Calculated properties

| Compound | System | Theory | Ti-F Wiberg bond order (forming bond) |
|---|---|---|---|
| the first transition state in the aqueous cleavage of the Ti-O bond of Ti(OH)3-OTi(OH)3 (a cluster model of TiO2) by two HF | 3 further explicit waters, etchant at 1 mol/L, its parts already together, a path on which the metal first binds the new group; at this point: Ti-F forms | ωB97M-V/SMD//B3LYP-D4 | 0.08 |